DFT results

With GGA-PBE, we obtain for TaNbO₅ in I4mm, No. 107 an electron effective mass of 0.40 m0.
With GGA-PBEsol, we obtain for NiAl₂ in C2/m, No. 12 (under biaxial strain of -2.25% in the (001) plane, other dimensions fixed) a near-Fermi-level density of states (DOS, window half-width ≈ 0.2 eV) of 0.330 states/eV per atom, a strain energy of 13.73 meV atom⁻¹ and an average in-plane normal stress (+ tensile, − compressive) of -7.707 GPa.
With PBEsol+D3, we obtain for In3GaTe4 in P3m1 (remark: without LO-TO splitting) an ω_max(Γ) of 249 cm-1.
With vdW-DF, we obtain for ZrSn₄S₁₀ in P-3m1, No. 164 a hole effective mass m_h* harmonically averaged over directions of 1.656 m0.
With PBE+U, we obtain for Ca2Mg2Fe6O13 in Pm a formation energy per atom of -2.0 eV atom⁻¹.
Calculations on YSc₂In₂N₅ in Cm, No. 8 with SevenNet-l3i5 (machine-learned potential) yield a total energy with respect to the C2/m-ordered phase of 7.266 meV atom⁻¹.
Calculations on CoMgAl₄O₈ in F-43m, No. 216 with AM05 (remark: doubtful) yield an electron effective mass of 2.75 m0.
Calculations on HgSbS₂ in R-3m, No. 166 with GGA-PBE yield a volume of 24 A^3/atom.
With HSE06, we obtain for Pt₂NCl in P-4m2, No. 115 (+1.6% biaxial strain parallel to (001)) a calculated electronic band gap of 0.0 eV.
Calculations on LiBaLuTeO₆ in F-43m, No. 216 with SevenNet-l3i5 (machine-learned potential) yield a lowest zone-centre optic mode frequency (negative when imaginary) of -291.9 cm-1.
With GGA-PBE, we obtain for W₂MoGeSi₅ in Cm, No. 8 (under biaxial strain of +1.5% in the (001) plane, other dimensions fixed) a strain energy of 9.660 meV atom⁻¹ and an average in-plane normal stress (+ tensile, − compressive) of 7.269 GPa.
In experiments on In2Te3 (cubic, F-43m), the density is 5.75 g/cm³ (298 K). Calculations on In₂Te₃ in P3m1, No. 156 with PBE+D3(BJ) yield a ρ of 5.573 g/cc, a mean nearest-neighbor separation of 2.811 Å, a unit cell dimension a of 4.442 Å, a unit-cell parameter c of 10.68 Å and a smallest separation between any indium atom and another atom of 2.675 Å.
Calculations on ZrW₂Mo in P2/m, No. 10 (at p = 10 GPa) with GGA-PBE yield a near-Fermi-level density of states (DOS, window half-width ≈ 0.2 eV) of 0.727 states/eV per atom and a mean Fermi speed of 5.270 10⁵ m/s.
Calculations on Ge₂ZrHfO₆ in P4/mmm, No. 123 with r²SCAN (remark: doubtful) yield a hole effective mass m_h* harmonically averaged over directions of 1.627 m0.
Calculations on HfGeO4 in I41/a (+2.25% shear strain between [100] and [001]) with GGA-PBEsol yield a strain energy of 1.317 meV atom⁻¹ and a shear stress component of 1.824 GPa.
Calculations on ZrSnSe2Te2 in P2/m with r2SCAN+rVV10 yield a near-Fermi-level density of states (DOS, window half-width ≈ 0.2 eV) of 0.319 states/eV per atom.